Calculated properties

Within r²SCAN ΔSCF on r²SCAN+rVV10 geometries, a surface Al atom (bonded to 3 O, and to C of the adsorbate; 0.4 Å above the adsorbate-free surface's top heavy atom; one of 3 alike) beside intact adsorbed AlMe3 on clean α-Al$_2$O$_3$(0001) slab (surface coverage 0.73 nm⁻²) (remark: its lab check passed, but had no case like this; at best metastable, as a reacted form is lower) is found to have a ΔE$_B$(Al 2p3/2) relative to the substrate line of 0.22 eV, an initial-state contribution to the Al 2p3/2 core-level shift relative to the substrate peak of -0.03 eV and a final-state contribution to the Al 2p3/2 core-level shift relative to the substrate peak of 0.25 eV.